DFT results

We ran DFT (r2SCAN) on a Ga atom (bonded to 4 O; 3.97 Å from the defect) at interstitial H (charge -1; as a hydroxyl; nearest metals Ga at 2.5 Å, Zn at 2.6 Å, Zn at 2.7 Å, Ga at 2.7 Å and Ga at 3.6 Å) in amorphous GaZnO_x (Ga/Zn = 1/1) (remark: such values missed their lab check; a learned potential made the glass; metals trap two of the electrons; includes a lasting rearrangement of the glass) and found that its ⁷¹Ga quadrupolar coupling constant C_Q is -8.5 MHz and its electric field gradient asymmetry parameter is 0.79.

We ran LDA on r2SCAN+rVV10 geometries on a free-standing (011) film of 8 cation layers cut from polar orthorhombic (Pca21) HfO2 (polar axis c, 1×2 cell, with 1 × (O²⁻ added on the positive face and O²⁻ taken off on the negative face) per 74 Å² cell) (remark: not checked against measurements; the bare film is only metastable) and found that its reaction energy ΔE_r for placing charges on the bare slab's two surfaces (per pair, exothermic if negative) is -1.294 eV.

We ran r2SCAN-D4/SMD//B3LYP-D4 on the aqueous cleavage of the Si-C bond of Si(OH)2-CH2 in the ring Si(OH)2CH2(SiH2CH2) (a cluster model of SiC or SiCO) by HF2⁻ (extra explicit waters: 3, etchant: 1 M, mechanism: associative) (remark: this method missed its lab check) and found that its reactant-complex free energy at 25 °C, referenced to the free reactants is 8.8 kJ mol⁻¹, its ΔG of TS1 for Si-F bond formation at 25 °C with respect to the separate reactants is 50.5 kJ mol⁻¹, its ΔG_IM relative to the sum of the isolated reactants (adduct intermediate, T = 25 °C) is 47.5 kJ mol⁻¹, its ΔG(25 °C) for separated reactants → TS2 (2 H transfers accompanying Si–C cleavage) is 69.2 kJ mol⁻¹ and its ΔG(separated reactants → product complex) at 25 °C is -167.3 kJ mol⁻¹.

We ran DFT (LDA) on NaCl-type GaN with 4.17% Mg and 4.17% Ge substitution on the cation sublattice (unstressed, disorder represented by a single Ga44Mg2Ge2N48 quasirandom cell) (remark: the same calculation in r2SCAN+rVV10 missed its lab check) and found that its relative energy (wurtzite phase = 0) is 817.6 meV per formula unit.

When the reaction Zr* + 4 F* + 4 CH3SH(g) → Zr vacancy + Zr(SCH3)4(g) + 4 HF(g) at a top Zr atom (originally bonded to 6 F; already out on the surface, 6.4 Å from its lattice site) on fluorinated monoclinic ZrO2(-111), with 18.0 F per nm² (in a rebuilt form of the surface, 1.33 nm² cell) is calculated with ωB97M-V//r2SCAN+rVV10 (remark: r2SCAN+rVV10 missed its lab check on which materials etch; the surface has many rebuilt forms, and lower ones may exist; the surface is metastable, as it has a lower form), the total reaction energy per atom removed is 6.32 eV.

We ran hybrid DFT (HSE06) on interstitial H next to interstitial O in cubic Y2O3 (space group Ia-3) (charge 0, spin 1/2, about C1 symmetry, nucleus: Y with 7 O at 2.25 to 2.47 Å, 2.47 Å from the atom with the most spin) (remark: this charge is never the stable one) and found that its spin-up minus spin-down electron count in the atom's Voronoi cell is 0.005 electrons, its integrated p spin density inside the atomic PAW sphere is 0.005 electrons, its d-orbital spin population in the atom's PAW sphere is 0.004 electrons and its atomic f spin population ρ_f (PAW sphere) is 0.003 electrons.

We ran r2SCAN on HSE06 geometries on Ga on P's site in zinc-blende GaP (space group F-43m) (charge +1, spin 3/2, about Td symmetry, nucleus: P with 4 Ga at 2.34 to 2.37 Å, 3.88 Å from the atom with the most spin, mean of 12 alike) (remark: the ground state is unsure) and found that its spin-up minus spin-down electron count in the atom's Voronoi cell is 0.061 electrons.

When Re migration by the vacancy mechanism in Ni2Si (space group Pnma) (on Ni's site, paired with a vacancy of Ni, axes b < a < c) is calculated with PBEsol on r2SCAN geometries (remark: the same calculation in r2SCAN missed its lab check), the Q at fixed vacancy concentration is 1.65 eV.

When the band of the bend of OH bonded to Si (the 2nd highest in wavenumber of 3 such; 2 modes per cell) at the reacting site before the step O-H* + O-MoOCl3* → (O)2MoOCl2* + HCl (earlier: MoOCl4 binds at O-H and loses Cl as HCl) on amorphous SiO2 surface with 4.1 OH groups per nm² (1.5 nm² per periodic cell) is calculated with r2SCAN+rVV10 (remark: one small patch, and a learned potential made the glass), the weight of the assigned motion in the band is 64 %.

We ran hybrid DFT (HSE06) on a Co_La center in hexagonal La2O3 (space group P-3m1, No. 164) (charge 0, spin 2, about Cs symmetry, nucleus: O with 1 Co at 1.83 Å and 3 La at 2.54 to 2.61 Å, 1.83 Å from the atom with the most spin, mean of 2 alike) and found that its integrated p spin density inside the atomic PAW sphere is 0.217 electrons.

We ran ωB97M-V/C-PCM//B3LYP-D4 on the aqueous oxidation of the Si-Si bond of SiH(OH)-SiH2 in the ring SiH(OH)(SiH2)3 (a cluster model of amorphous silicon) by H2O2 (multistep oxidation in 1 M etchant with 3 extra explicit solvent waters) (remark: this method missed its lab check) and found that its ΔG‡ at 25 °C (maximum rise in G from the reactants or any prior minimum) is 85.9 kJ mol⁻¹ and its log10 of the per-bond transition state theory rate in s⁻¹ at 25 °C in 1 M etchant is -2.2.

We ran PBEsol on HSE06 geometries on the (Fe_Ga–Ca_Ga) defect complex in β-Ga2O3 (space group C2/m, No. 12) (charge -1, spin 5/2, on the Ga site with 6 O at a mean 2.00 Å and the Ga site with 6 O at a mean 2.00 Å, about C1 symmetry, nucleus: O with 2 Ga at 1.83 to 1.85 Å and 1 Fe at 1.99 Å, 1.99 Å from the atom with the most spin) and found that its ¹⁷O A_iso is -17.2 MHz, its anisotropic part b of the ¹⁷O hyperfine interaction (A∥ = a_iso + 2b) is -1.54 MHz, its ¹⁷O quadrupolar coupling constant C_Q is 5.75 MHz and its spin-up minus spin-down electron count in the atom's Voronoi cell is 0.125 electrons.

When a Rh_Si center in zinc blende SiC (3C polytype, charge 0, spin 1/2, about C3v symmetry, nucleus: C with 3 Si at 1.87 to 1.89 Å and 1 Rh at 1.99 Å, 1.99 Å from the atom with the most spin, mean of 3 alike) is calculated with r2SCAN on HSE06 geometries (remark: in a test radical the isotropic part was over 25% off the all-electron value), the ¹³C Fermi contact term a is -0.74 MHz and the axial component b of the carbon-13 hyperfine tensor (A∥ = a + 2b) is 3.16 MHz.

When the ALD surface step H2O* + I* → HI* + OH* on Mo(110) with 6.2 nm⁻² of preadsorbed I (slab cell with a surface area of 1.12 nm²) is calculated with harmonic transition-state theory on optB88-vdW//rev-vdW-DF2 (remark: the same calculation in rev-vdW-DF2 missed its lab check on clean surfaces' barriers; the path may rise further; only an estimate, as no saddle converged), the common logarithm of the rate constant of the forward reaction in s⁻¹ per site, at 200 °C and unit coverages is 1.3, the common logarithm of the rate constant of the forward reaction in s⁻¹ per site, at 300 °C and unit coverages is 3.1, the common logarithm of the rate constant of the forward reaction in s⁻¹ per site, at 400 °C and unit coverages is 4.4 and the log10 of the backward rate constant in site⁻¹ s⁻¹ at 300 °C and unit coverages is 10.9.

We ran HSE06-D3(BJ)//r2SCAN+rVV10 on the reaction O-H* + Zr(NMe2)4 → O-Zr(NMe2)3* + HNMe2 (first ligand exchange) on hydroxylated m-ZrO2(-111) (2.3 terminal OH, 2.3 bridging OH and 2.3 H2O per nm²) (in-plane supercell area 1.33 nm²) (remark: r2SCAN+rVV10 missed its lab check on barriers; a barrierless path may exist; a lower path may exist; includes a rearrangement after desorption; other bonds change too) and found that its E_a,overall incl. desorption (largest energy increase from any state to a later one) is 0.03 eV.

We ran DD-r2SCAN on an interstitial vanadium atom paired with Au at a substitutional site in Si-I (total spin moment of 1 μB in the +1 charge state and 2 μB in the 0 charge state) (remark: may be a broken-symmetry spin state; such values missed their lab check) and found that its PL FWHM (0 K, electron capture, initial charge +1) is 0.05 eV and its emission linewidth at 0 K for hole capture by the 0 charge state is 0.07 eV.

When the etch step (*N)2(*NH)ZrF + HF(g) → (*N)2ZrF2···*NH2 (HF adding across the Zr-N back bond (to *NH); Zr in place of the reacting Si atom; the site also has a dative bond to *NH) on (0001) surface of β-Si3N4 terminated by NH2 (6.0 nm⁻²) and NH (6.0 nm⁻²) (A_cell = 1.50 nm²) is calculated with r2SCAN+rVV10 (remark: this method missed its lab check on barriers), the forward barrier from the adsorbed state is 0.61 eV, the energy of the transition state with respect to the infinitely separated reactants is -0.20 eV, the ΔE‡_rev is 1.57 eV and the ΔE‡_overall (maximum of E_j − E_i with state j after state i) is 0.61 eV.

We ran hybrid DFT (HSE06) on vacant Al site near the boundary between Al2O3 and Al0.25Ga0.75N(0001) (6.0 Å inside Al0.25Ga0.75N from its Ga-polar (0001) interface with Al2O3 (interface 1), bonded to 4 N) (remark: one site in one model; the defect moves or rebonds away from this site; a broken-symmetry spin state; this method missed its lab check) and found that its effective correlation energy U_eff at charge state +2 is 0.12 eV and its effective correlation energy U_eff at charge state +1 is -0.34 eV.

When a Zn atom (bonded to 4 O; 2.46 Å from the defect) at interstitial H (charge +1; as a hydroxyl; nearest metals Zn at 2.3 Å, Zn at 2.5 Å, Zn at 2.5 Å, Zn at 2.5 Å and In at 2.6 Å) in amorphous In-Zn oxide (In:Zn = 1:3) is calculated with DFT (r2SCAN) (remark: not checked against measurements; a learned potential made the glass; without the cell's charged background, about 0.2 eV higher per unit of positive charge; with the core hole its sign may differ), the Zn 1s BE shift (initial state only) vs. mean Zn BE of the defect-free film is 0.65 eV and the initial-state zinc 1s core-electron binding energy minus that of the same atom without the defect is 0.12 eV.

We ran DFT (r2SCAN) on Hf0.5Zr0.5O2 (polar orthorhombic, No. 29) doped with La on 6.25% of cation sites and H on 3.12% of anion sites (unstressed, disorder represented by a single Hf15Zr15La2O62H2 quasirandom cell) and found that its ε_r^S (static, mean) is 23.9, its κ along the long axis a (static, fixed strain) is 20.8, its static dielectric constant along b at fixed strain is 25.5 and its static dielectric constant parallel to the polarization axis c at constant strain is 25.6.

When one additional Ir atom in an amorphous SiOₓ network with x = 1.5 (q = 0, ensemble mean over amorphous models, lowest-energy site in each) is calculated with PBEsol on r2SCAN geometries (remark: not checked against measurements; the glass is a bond-switching model), the heat of solution relative to bulk Ir is 1.16 eV and the solution energy relative to a free Ir atom is -7.21 eV.

When AlN (P63mc) with Te on 6.25% of the N sites (3.0×10²¹ cm⁻³) (periodic array of neutral dopants, at the undoped r2SCAN lattice, no spin-orbit coupling) is calculated with HSE06 on r2SCAN geometries (remark: not checked against measurements; the structure may be peculiar to so small a cell; the conduction band edge is ill-defined), the doping-induced shift of the lowest level of the split conduction band edge (minority spin) is -0.899 eV, the minority-spin spectral weight of the lowest CBM sublevel is 38 %, the doping-induced shift of the second-lowest level of the split conduction band edge (minority spin) is 0.585 eV and the share of the conduction-band-edge spectral weight in its second-lowest split component (minority spin) is 42 %.

When F on O's site next to interstitial H in alpha-Al2O3 (space group R-3c) (net spin 0 μB at charge +2 and 1 μB at charge +1, in a metastable form at charge +2) is calculated with HISS (remark: one charge is never the lowest (negative U); the pair isn't bound at some charges; such values missed their lab check), the Franck-Condon photoionization energy for electron release from charge +1 is 7.98 eV and the vertical PL energy, valence band hole captured by the defect at q = +1 is 1.47 eV.

When SiH2Cl2* → SiH2Cl* + Cl* on Co/Si-terminated CoSi(100) with 1.9 Cp/nm² preadsorbed (slab cell with a surface area of 1.56 nm²) is calculated with optB88-vdW//rev-vdW-DF2 (remark: the same calculation in rev-vdW-DF2 missed its lab check on clean surfaces' barriers; the barrier may be too high, as the path starts above the reactants' lowest state), the E_a from the adsorbed reactant is 0.48 eV, the reverse activation energy relative to the separately adsorbed products is 0.52 eV and the transition-state level on the energy profile, with the gas-phase reactant as zero is -1.36 eV.

We ran PBE0-D3(BJ)/SMD//B3LYP-D4 on the HO2⁻-mediated cleavage of the Si-N bond of the silicon nitride cluster model Si(OH)F2-NHSiH3 in water, the O-O bond of HO2⁻ staying intact (extra explicit waters: 3, etchant: 1 M, mechanism: associative) (remark: this method missed its lab check) and found that its reactant-complex free energy at 25 °C, referenced to the free reactants is -31.0 kJ mol⁻¹, its ΔG of TS1 for Si-O bond formation at 25 °C with respect to the separate reactants is 15.1 kJ mol⁻¹, its Gibbs free energy of the first intermediate (adduct) relative to the separated reactants at 25 °C is -29.1 kJ mol⁻¹, its Gibbs free energy of the second intermediate (adduct) relative to the separated reactants at 25 °C is 1.2 kJ mol⁻¹, its G(TS3, H transfer) − G(isolated reactants) at 25 °C is 9.4 kJ mol⁻¹ and its ΔG(INT3, adduct) vs. separated reactants at 25 °C is 11.3 kJ mol⁻¹.

When layered hexagonal AlN doped with 33.3 cat% Y, held flat (wz (0001) in-plane lattice, ε_∥ = -1%, 1 SQS, Al32Y16N48) is calculated with DFT (PBEsol) (remark: the same calculation in HSE06 missed its lab check), the theoretical band gap (counting any defect levels) is 1.74 eV.

We ran BEEF-vdW on rev-vdW-DF2 geometries on an ordered monolayer of the thiol C8H18S (R-SH → RS* + ½ H2, R = octyl) on bare Ru(10-10) (3.49 molecules per nm², 2 per cell) (remark: not checked against measurements) and found that its SAM formation energy per molecule vs the unfunctionalized surface and gas-phase precursor (negative if exothermic) is -2.43 eV and its work function of the bare surface is 4.96 eV.

We ran HISS on an As vacancy near the pseudomorphic In0.5Al0.5As/In0.5Ga0.5As(001) interface (d_int = 6.6 Å in In0.5Ga0.5As (interface #1), 1NN shell: 2 Ga, 2 In) (remark: one site in one model; the defect moves or rebonds away from this site; not converged with the cell's size; the same calculation in HSE06 missed its lab check) and found that its effective correlation energy U_eff at charge state -2 is -0.27 eV.

When an O atom (bonded to 2 Ga and 1 Zn at 1.81 to 2.02 Å) in amorphous Ga-Zn oxide (Ga:Zn = 5:1) (defect-free, quenched sample 5) is calculated with LAK on r2SCAN geometries (remark: such values missed their lab check; a learned potential made the glass), the NQCC C_Q for ¹⁷O is 5.10 MHz.

When the aqueous conversion of [Hf(C7H4O3)(H2O)6]²⁺ (square antiprismatic, singlet, ligand bound by 1 carboxyl O and 1 phenolic O) to [Hf(C7H5O3)(OH)(H2O)4]²⁺ (pentagonal bipyramidal, singlet, ligand bound by 1 carboxyl O and 1 phenolic O, protonated at carboxyl O) (balanced by liquid water; ligand, in any protonation state: salicylate) is calculated with r2SCAN-D4/SMD//B3LYP-D4 with no outer waters (remark: not checked against measurements), the standard Gibbs energy change (ΔG°, 25 °C) is -9.9 kJ mol⁻¹.

We ran DD-r2SCAN on a Cd_Ti center in tetragonal SrTiO3 (space group I4/mcm, No. 140) (spin magnetic moments of 1 and 0 μB in charge states +1 and 0, respectively, metastable in charge state 0) (remark: depends on the cell's size; may include a distortion of the host itself; from an extrapolated curve; such values missed their lab check) and found that its energy released on relaxing charge state +1 from the equilibrium geometry of charge state 0 to its own is 1.32 eV and its Huang–Rhys factor S for relaxation in charge state +1 from the geometry of charge state 0 is 36.

When one W adatom on graphene stretched biaxially by 1.5% is calculated with r2SCAN+rVV10 in VASP (remark: this method missed its lab check on barriers; functionals disagree on its spin), the hopping diffusion barrier E_hop along the lowest-barrier direction is 0.013 eV.